PBEsol on HSE06 geometries predicts that Sb on Si's site next to interstitial N in diamond cubic Si (Fd-3m) (charge +1, spin 1/2, about Cs symmetry, nucleus: Si with 4 Si at 2.34 to 2.36 Å, 5.7 Å from the atom with the most spin, mean of 2 alike) (remark: sensitive to the k-mesh) has a net spin on the atom (in its Voronoi cell) of 0.011 electrons.